Calculated properties

compound  system  theory  remark  result
substitutional Pt on the W site at the WSi2(110)/Si(111) interface  1.95 x 10^14 cm^-2  DFT-r2SCAN  another sort of site lies lower; the contact is strongly strained; a lone dopant may differ; an idealized interface; this method failed its lab check  impurity segregation energy (interface minus bulk WSi2) -1.87 eV
Al0.7Ca0.3O1.35/4H-SiC heterojunction  -  dielectric-dependent PBE0  a learned potential made the glass  calculated Eg of the dielectric 6.869 eV